Computed values

* GaCl⁻ + Br dissociation channel of electron attachment to an isolated GaClBr molecule: CCSD(T)//ωB97X-D3(BJ) (remark: not checked against measurements) thermochemical threshold energy at 0 K 1.23 eV
* gas-phase EI fragmentation LaFCl₂ + e⁻ → [LaCl₂]⁺ + F + 2e⁻: B2GP-PLYP-D3(BJ)//ωB97X-D3(BJ) (remark: not checked against measurements) thermochemical threshold energy at 0 K 12.62 eV
* Cl⁻ formation from gaseous Si(SiH₃)Cl₃ by electron-induced ion-pair dissociation, leaving Si(SiH₃)Cl₂⁺: CCSD(T)//ωB97X-D3(BJ) (remark: not checked against measurements) thermochemical threshold energy at 0 K 8.33 eV
* F⁻ formation from gaseous MoF₂ by electron-induced ion-pair dissociation, leaving MoF⁺: r²SCAN-D4//ωB97X-D3(BJ) (remark: not checked against measurements) thermochemical threshold energy at 0 K 10.22 eV